Computed values

| Formula | Symmetry | System | Functional | Volume [Å³/atom] |
|---|---|---|---|---|
| orthorhombic Ni$_{2}$Ge | - | - | DFT (PBEsol) | 11.5 |
| In2GaP2As | I-4m2 | - | DFT (PBEsol) | 24.4 |
| L12 ScAl$_{3}$ | - | -0.75% biaxial strain in the (001) plane | DFT (PBE) | 17.1 |
| KNaHI | #99 | - | DFT (PBE) | 32.8 |